According to r2SCAN meta-GGA, ordered ZnZr0.5Ti0.5N2 (space group Pmc2_1, #26) has a low-frequency dielectric constant of 14.3.
According to r2SCAN meta-GGA, delta′-LiAl3 (space group Pm-3m, #221) has a bulk elastic modulus of 70 GPa.
At the r²SCAN+rVV10 level, the (21-3) facet of α-bismuth oxide shows a surface energy of 0.61 J/m².
According to r2SCAN meta-GGA, Zr5NbN5H2 (space group R3m) has a ρ_calc of 7.13 g cm⁻³, a decomposition energy ΔE_d (compound minus competing phases) of 38 meV/atom, a cohesive energy (E_coh) of 6.41 eV atom⁻¹ and a D(E_F) of 0.34 per eV per atom.